Cd knocked out of GaP at +0.7% strain by VASP (LDA) → displacement threshold energy 9.11 eV, threshold electron energy for displacement 348 keV, vacancy–interstitial pair formation energy 4.51 eV, energy barrier to the displaced atom's return 0.291 eV
Cd recoil in GaAs under −2.5% strain by PBEsol Born-Oppenheimer dynamics → displacement threshold energy 6.87 eV
Tl recoil in GaSb under +0.3% strain by our DFT code (PBE, frozen lattice) → displacement threshold energy 7.02 eV, threshold electron energy for displacement 453 keV, vacancy–interstitial pair formation energy 5.12 eV, energy barrier to the displaced atom's return 1.90 eV
Hg knocked out of GaSb at −1% strain by PBEsol Born-Oppenheimer dynamics → displacement threshold energy 4.52 eV
Zn recoil in GaP under −2% strain by PBEsol Born-Oppenheimer dynamics → displacement threshold energy 6.48 eV
Al recoil in InP under −1% strain by VASP (LDA) → displacement threshold energy 8.71 eV, energy barrier to the displaced atom's return 0.647 eV, pair relaxation volume ΔV_rel -8.44 Å^3
Sn recoil in GaAs under +1.5% strain by VASP (LDA) → displacement threshold energy 11.3 eV, threshold electron energy for displacement 431 keV, vacancy–interstitial pair formation energy 5.34 eV, pair relaxation volume ΔV_rel 1.79 Å^3
Tl recoil in GaP under +2% strain by VASP (LDA) → displacement threshold energy 12.8 eV, threshold electron energy for displacement 704 keV, vacancy–interstitial pair formation energy 6.22 eV, pair relaxation volume ΔV_rel 1.13 Å^3
Tl recoil in GaAs under +2% strain by VASP (LDA) → displacement threshold energy 10.7 eV, vacancy–interstitial pair formation energy 4.93 eV, energy barrier to the displaced atom's return 0.143 eV, pair relaxation volume ΔV_rel 0.199 Å^3
Al recoil in GaAs under +0.3% strain by VASP (LDA) → displacement threshold energy 7.83 eV, threshold electron energy for displacement 88.6 keV, vacancy–interstitial pair formation energy 4.10 eV, energy barrier to the displaced atom's return 0.430 eV
Si primary knock-on atom in Si under +2.5% strain by PBEsol Born-Oppenheimer dynamics → displacement threshold energy 7.92 eV
Cd recoil in GaSb under −2.2% strain by VASP (LDA) → displacement threshold energy 6.70 eV, threshold electron energy for displacement 271 keV, energy barrier to the displaced atom's return 0.301 eV, pair relaxation volume ΔV_rel -18.8 Å^3
Cd recoil in AlAs under −2.5% strain by PBEsol Born-Oppenheimer dynamics → displacement threshold energy 6.97 eV
Hg recoil in GaP under −1.72% strain by VASP (LDA) → displacement threshold energy 11.4 eV, threshold electron energy for displacement 641 keV, vacancy–interstitial pair formation energy 5.01 eV, pair relaxation volume ΔV_rel -6.63 Å^3
Tl recoil in AlP under +2% strain by VASP (LDA) → displacement threshold energy 12.6 eV, vacancy–interstitial pair formation energy 6.80 eV, energy barrier to the displaced atom's return 0.0540 eV, pair relaxation volume ΔV_rel 0.843 Å^3